DFT results

| crystal | case | functional | remark | segregation energy relative to the same defect in bulk RuAl (negative = favourable) [eV] |
|---|---|---|---|---|
| diffusion of the Ru vacancy along the coincidence interface of RuAl(110) with Si-terminated 3C-SiC(111) | 13:20 supercell match, relative rotation 16.1°, with the strain (0.8% and -1.3%) applied to SiC | GGA-PBEsol | the same calculation in r2SCAN missed its lab check; an idealized interface | -0.92 |
| diffusion of the Al self-interstitial along the Σ7 (321)[-111] symmetric tilt grain boundary in CsCl-type RuAl | - | GGA-PBEsol | not checked against measurements; the defect's lowest form includes an antisite, and might come apart | -4.23 |